transition-state theory on RPBE//r²SCAN+rVV10 gives the reaction SiH2CH3* → SiH* + CH4(g) (elimination from an adsorbed fragment; the group's CH3 leaves with one of its own H atoms) at the two atoms of one dimer (Si-SiH2CH3 and Si-H) on otherwise H-passivated Si(001)-2×1 surface (2.36 nm² surface cell) (remark: not checked against measurements) a log10 of k in 1/s for the activated step at a temperature of 400 °C of -6.4, a log10 of k in 1/s for the activated step at a temperature of 600 °C of -1.8, a log10 of k in 1/s for the activated step at a temperature of 800 °C of 1.1 and a log10 of k in 1/s for the activated step at a temperature of 1000 °C of 3.0.

HSE06 ΔSCF on r²SCAN+rVV10 geometries gives a C atom (bonded to H and 2 C) of intact adsorbed acetylacetone (enol) on bare, unpassivated (-111) surface of the monoclinic polymorph of ZrO2 (at a coverage of 0.75/nm²) (remark: not checked against measurements; at best metastable, as a reacted form is lower) a C 1s core-level shift with respect to the C bound to H and 2 C atoms in gaseous Hacac of -1.48 eV.

RPBE gives the bcc Mo(110)/melt-quenched MoO3/bcc Mo(110) junction with a MoO3 thickness of about 4 Å (most stable of 3 small samples, stacking sequence given bottom to top, close-packed rows aligned) (remark: the same calculation in r2SCAN missed its lab check; a learned potential made the glass; the film has reacted with the leads) a rigid W_sep at the weakest rigid cut of 2.10 J/m^2, a relaxed work of separation at the weakest rigid cut of 0.90 J/m^2, a rigid W_sep between the lower Mo and the MoO3 of 5.71 J/m^2 and a rigid work of separation between the MoO3 and the upper Mo of 6.06 J/m^2.

harmonic transition-state theory on optB88-vdW//rev-vdW-DF2 gives the surface step RhCl* + H* → Rh* + HCl* on a Rh(111) surface (remark: the same calculation in rev-vdW-DF2 missed its lab check on barriers; only an estimate, as no saddle converged) a 200 °C forward rate constant per site at unit coverages, log10(k/s⁻¹) of -2.1, a 300 °C forward rate constant per site at unit coverages, log10(k/s⁻¹) of 0.7, a 400 °C forward rate constant per site at unit coverages, log10(k/s⁻¹) of 2.6 and a log₁₀(k_−1/s⁻¹), reverse step, per site with θ = 1 for each reacting adsorbate, T = 300 °C of 11.9.

transition-state theory on r²SCAN+rVV10 predicts that tetrakis(dimethylamido)hafnium adsorbed on a full inhibitor layer of bis(dimethylamino)dimethylsilane (bound by SiMe2(NMe2)2 + H* → SiC4H12N* + C2H7N; 2.1 per nm²) on amorphous SiO2 surface with an OH density of 4.1 nm⁻² (1.45 nm² supercell, gas pressure 10 Pa) (remark: not checked against measurements; one patch of a glass that a learned potential made; the slab has a lower form; with estimated vibrations) has a log10 of the equilibrium fractional coverage of the molecular (non-dissociated) precursor state at 250 °C, ignoring its reactions of -9.1.

transition-state theory on r²SCAN+rVV10 gives bis(cyclopentadienyl)cobalt adsorbed on a full inhibitor layer of bis(dimethylamino)dimethylsilane (bound by SiMe2(NMe2)2 → SiC6H17N2* + ½ H2; 0.7 per nm²) on bare Co(0001) surface (1.47 nm² supercell) (remark: not checked against measurements; with estimated vibrations) an Arrhenius desorption activation energy of the intact molecule at 250 °C of 0.90 eV, a base-10 logarithm of the Arrhenius A factor for non-dissociative desorption in s⁻¹ at 250 °C of 16.5, a log10 k_des (k_des in s⁻¹) for desorption of the intact molecule at 150 °C of 5.7, a log10 k_des (k_des in s⁻¹) for desorption of the intact molecule at 250 °C of 7.8 and a log10 k_des (k_des in s⁻¹) for desorption of the intact molecule at 350 °C of 9.1.

harmonic transition-state theory on optB88-vdW//rev-vdW-DF2 predicts that the reaction AlH2Cl* → AlHCl* + H* on Al/Rh-terminated RhAl(110) (remark: the same calculation in rev-vdW-DF2 missed its lab check on barriers; an earlier saddle may be higher) has a log10 kf(200 °C) in s⁻¹ of 12.9, a log10 kf(300 °C) in s⁻¹ of 12.9, a log10 kf(400 °C) in s⁻¹ of 12.9 and a reactive sticking coefficient at 300 °C (log10) of 0.0.

ωB97X-D3(BJ) predicts that gaseous NFCl2⁻ (doublet, in loosely held pieces, anion of: dichlorofluoroamine) has a N–F distance of 1.375 Å and a d_min(N–Cl) of 1.711 Å.

ωB97M-V//ωB97X-D3(BJ) gives gaseous NFCl⁻ (in loosely held pieces, anion of: chlorofluoronitrogen) (remark: a ground state's spin is unsure) a spin multiplicity of the ground state of 3.

ωB97M-V//ωB97X-D3(BJ) predicts that the gas-phase dissociative electron attachment e⁻ + SnCpMe3 → SnCpMe2 + CH3⁻ (remark: not checked against measurements) has a thermochemical threshold Eth(0 K) of 2.87 eV.

optB88-vdW//r²SCAN+rVV10 predicts that the reaction Mo(cht)(CO)3 → Mo(cht)(CO)2* + CO (Mo(cht)(CO)3 = tricarbonyl(cycloheptatriene)molybdenum) at a full inhibitor layer of ethanol (bound by EtOH + OH* → C2H5O* + H2O; 5.4 per nm²), less one molecule per cell, on amorphous Al2O3 surface with an OH density of 7.2 nm⁻² (1.11 nm² supercell) (remark: not checked against measurements; a spectator ligand has slipped on or left its metal; one patch of a glass that a learned potential made; the slab has a lower form) has an energy of the adsorbed products relative to the separated reactants of 1.42 eV.

ωB97M-V//ωB97X-D3(BJ) gives the gas-phase dissociative electron attachment e⁻ + SiF3(dmae) → SiF2(dmae)⁻ (rearranged) + F (dmae: 2-dimethylaminoethoxo) (remark: not checked against measurements) a thermochemical threshold Eth(0 K) of 5.08 eV.

ωB97M-V//ωB97X-D3(BJ) predicts that Cl-atom loss on electron ionization of gaseous SiHClI2 (products: SiHI2⁺ + Cl + 2 e⁻) (remark: not checked against measurements) has a thermochemical threshold Eth(0 K) of 11.87 eV.

transition-state theory on ωB97M-V//r²SCAN+rVV10 predicts that the reaction [C2F3O2]* + Hf(NMe2)4 → NMe2* + [C2F3O2]Hf(NMe2)3 (Hf(NMe2)4 = tetrakis(dimethylamido)hafnium) at a full inhibitor layer of CF3COOH (bound by CF3COOH + NH2* → C2O2F3* + NH3; 3.4 per nm²) on amorphous Si3N4 with surface densities of 4.3 NH2 and 4.3 NH per nm² (1.16 nm² supercell, gas pressure 10 Pa) (remark: not checked against measurements; an unconfirmed saddle; its edge-sharing tetrahedra may be unusually reactive; one patch of a glass that a learned potential made; the slab has a lower form; with estimated vibrations) has a log10 of the site-normalized net reaction rate in s⁻¹ at 150 °C, with competing channels neglected of -28.2, a log10 of the site-normalized net reaction rate in s⁻¹ at 250 °C, with competing channels neglected of -23.9 and a log10 of the site-normalized net reaction rate in s⁻¹ at 350 °C, with competing channels neglected of -21.0.

HSE06 on r²SCAN geometries predicts that Cu_i at the (10-10) IDB* in indium nitride (P6_3mc) (charge state +1) (remark: not checked against measurements) has a defect–fault interaction energy at the energetically preferred fault site, negative if attractive of -0.656 eV.

rev-vdW-DF2//r²SCAN+rVV10 gives the reaction CH3O3S* + H2O → MeSO3H + OH* at a full inhibitor layer of methanesulfonic acid (bound by MeSO3H → CH3SO3* + ½ H2; 5.4 per nm²) on bare Cu(111) surface (1.48 nm² supercell) (remark: r2SCAN+rVV10 missed its lab check on layers' densities and losses; includes a rearrangement of the surface; other bonds change too) an ETS − EIS, with the adsorbed state as initial state (IS) of 0.56 eV.

ωB97M(2)//PBE0-D3(BJ) gives the gas-phase reaction Si(NEtMe)(OMe)3 → Si(NHMe)(OMe)3 + C2H4 (remark: not checked against measurements) a ΔH^‡(298 K), single step of 287.4 kJ/mol.

ωB97M-V//PBE0-D3(BJ) gives the gas-phase reaction V(NEt2)4 + NH3 → V(NH2)(NEt2)3 + HNEt2 (remark: not checked against measurements) a reaction enthalpy change, ΔH_rxn (298 K) of 11.4 kJ/mol, a Gibbs free energy change of the reaction at 298 K and 1 bar of -2 kJ/mol, a Gibbs free energy change of the reaction at 500 K and 1 bar of -13 kJ/mol and a Gibbs free energy change of the reaction at 700 K and 1 bar of -24 kJ/mol.

scalar-relativistic r²SCAN gives an isolated neutral In–Tl atom pair (lowest-energy electronic state found) an E(next) − E(lowest) for the electron configurations found at R = 2.2 Å of 0.83 eV, an E(next) − E(lowest) for the electron configurations found at R = 2.4 Å of 0.56 eV and an E(next) − E(lowest) for the electron configurations found at R = 2.6 Å of 0.21 eV.

RPBE predicts that ordinary Zn–O bond in the vicinity of the interface of amorphous HfO2 on amorphous InGaZnO4 (0.4 Å into the amorphous HfO2 from interface 1, total charge 0, reaction: Zn-O + H2 → Zn-H + H-O) (remark: one path at one site in one model; the products have a lower arrangement; not checked against measurements) has an energy of the final state with respect to the neutral site plus free H2 of 2.21 eV.

transition-state theory on r²SCAN+rVV10 gives the ligand transfer F* + Hacac → acac* + HF, which hands acac to a top Hf atom (originally bonded to 6 F) on amorphous HfF4 (1.39 nm² cell) (remark: this method missed its lab check on barriers; a higher saddle may lie on the way; one site of one small amorphous model; the products lie above the transition state) a log10 of the surface reaction rate constant in s⁻¹ at 150 °C, from the adsorbed state of 4.5, a log10 of the surface reaction rate constant in s⁻¹ at 250 °C, from the adsorbed state of 6.0 and a log10 of the surface reaction rate constant in s⁻¹ at 350 °C, from the adsorbed state of 7.0.

PBE0-D3(BJ) predicts that gaseous BMe3(C2H4) has a shortest B–C bond distance between the central atom and a ligand of 1.569 Å, a longest B–C distance from central atom to ligand of 3.484 Å, a q(B) of the central atom, IAO of 0.41 e and a Bader charge of the central B atom of 2.01 e.

optB86b-vdW on r²SCAN geometries gives Ga on Al's site in NiAl (Pm-3m) (remark: not checked against measurements) a solution energy of Ga relative to bulk Ga and bulk Al of 0.58 eV.

DFT (r2SCAN) predicts that Pca2₁ Hf0.5Zr0.5O2 with 6.25% Y on cation sites, compensated by vacancies on 1.56% of O sites ((111) layer, +3% biaxial strain, one quasi-random Hf15Zr15Y2O63 structure, lowest polarization-inversion path found with no constraint on the path, 32 formula units) (remark: not checked against measurements) has an energy barrier for polarization reversal of 2.2 meV per formula unit.

DFT-PBEsol predicts that an ordered alloy with Sc substituting for 1 of 2 Ga atoms in gallium nitride (P6_3mc) (wurtzite-derived GaScN2 cell in P3m1, no net charge, (0001) planes fully occupied by scandium, shear loading along [-12-10] on (10-10), relaxed so that only the applied shear stress remains) has a τ_true at shear strain γ = 19.2% of 7.54 GPa and a τ_true at shear strain γ = 21% of 7.26 GPa.

r²SCAN on r²SCAN+rVV10 geometries gives intact adsorbed 1,2,4-triazole on amorphous HfO2 with 6.7 OH per nm² (coverage 0.84 per nm²) (remark: one small patch, and a learned potential made the glass) a change in the vacuum energy level from the adsorbate-free to the adsorbate-covered surface of -0.13 eV.

DFT (r2SCAN) gives an O atom (bonded to 1 Si at 1.73 Å and 3 Hf at 2.26 to 2.27 Å; bonded to the added Si; 4.4 Å into the monoclinic HfO2(010) from the electrode's outer plane) at Si on Hf's site (3.4 Å into the monoclinic HfO2(010) from the electrode's outer plane) in a stack of TiN(001)/m-HfO2(010)/TiN(001) (+7.5 O/nm²) (remark: one small model of the interface) a ground-state atoms-in-molecules (AIM) charge on O of -1.53 e and a screening charge (electrons gained) on the core-hole atom in bands within roughly 1 eV of EF of 0.00.

DFT (r2SCAN) predicts that fcc Ir(110) with one adsorbed Cl atom per cell (125 Å² surface cell) has an avg. Ir-Cl bond length, deposit–substrate of 2.38 Å.

r²SCAN+rVV10 gives ordinary In–O bond in the vicinity of the interface of amorphous HfO2 on amorphous InGaZn4O7 (0.7 Å into the amorphous InGaZn4O7 from interface 2, total charge 0, reaction: among the atoms of In-O + H2O, a step that breaks Zn-O, O-Hf, Hf-O, Hf-O and O-H and forms In-O, Zn-O, Hf-O and O-H) (remark: one path at one site in one model; a more direct path may be much lower; not checked against measurements) an energy of the transition state with respect to the neutral site plus free H2O of -0.23 eV.

HSE06-D3(BJ)//r²SCAN+rVV10 gives the reaction N-H* + Si(nPr)(OMe)3 → N-Si(nPr)(OMe)2* + MeOH (Si(nPr)(OMe)3 = trimethoxy(propyl)silane) on AlN(0001) with every outermost Al atom capped, 75% by NH2 and 25% by NH3 (1.00 nm² supercell) (remark: not checked against measurements; the polar slab has an unscreened field) an energy of the adsorbed products relative to the separated reactants of 0.23 eV, a reaction energy including product desorption, relative to the separated reactants of 0.60 eV, an overall energy change from isolated reactants to isolated products (with annealing of the surface) of 0.37 eV and a desorption energy E_des of the gas-phase product of 0.37 eV.

ωB97M-V/C-PCM//B3LYP-D4 predicts that H2O2-mediated Ge–O bond scission in the GeO2 model cluster Ge(OH)3-OGeH3 in water without cleavage of the etchant's O–O bond (associative attack at 1 molar etchant, with 3 more water molecules included explicitly) (remark: this method missed its lab check; in ωB97M-V/SMD it lies below a neighboring minimum, so is no barrier from that side) has a G(TS3, H transfer) − G(isolated reactants) at 25 °C of 47.1 kJ/mol.

r²SCAN ΔSCF on r²SCAN+rVV10 geometries gives a surface O atom (bonded to Zn, and to Hf of the adsorbate; 0.6 Å above the adsorbate-free surface's top heavy atom) beside the adsorbed product of the step O-H* + HfCl4 → O-HfCl3* + HCl on hydroxylated wurtzite ZnO(0001), with 5.6 bridging OH per nm² (coverage 0.92 per nm²) (remark: its lab check passed, but had no case like this; the slab has an unscreened polarization field; the slab's own field lowers the top's lines by roughly 0.2 eV against the substrate's; the product may have lower forms) a binding energy Eb of the oxygen 1s level with respect to the vacuum level of the surface without adsorbates (calibrated to one measured line) of 532.49 eV, a ΔEB(O 1s) relative to the substrate line of -0.78 eV and an initial-state O 1s chemical shift referenced to the substrate signal of -1.05 eV.